crystal; space group; functional; net magnetic moment [μB per atom]
cubic Si3As2S3; Fm-3m; r²SCAN+rVV10; 0.0